Simulation summary

Task: estimate the rev-vdW-DF2 result for C3GePb4 (P63mc, #186).
Answer: V/N 22.0 Å³ per atom

Task: estimate the SevenNet-l3i5 (machine-learned potential) result for CrMoN2 (Pnnm, #58) (remark: doubtful: the cells may differ in a second way, such as a distortion that only some of them made, so their differences needn't come from the stated change).
Answer: V/N 9.2 Å³ per atom